r²SCAN predicts that an O atom (bonded to 2 Ga and 1 Zn; 2.95 Å from the defect) at interstitial H (charge +1; as a hydroxyl; nearest metals Ga at 2.3 Å, Ga at 2.3 Å, Zn at 2.4 Å, Zn at 2.5 Å and In at 2.6 Å) in amorphous 2:2:1 indium-gallium-zinc oxide (remark: such values missed their lab check; a learned potential made the glass; includes a lasting rearrangement of the glass) has a ¹⁷O QCC (C_Q) of 6.59 MHz and a quadrupole asymmetry parameter η of 0.69.